First-principles data

rev-vdW-DF2 gives SnPbS2 (Pmn21) an atomic volume of 26 Å3/atom.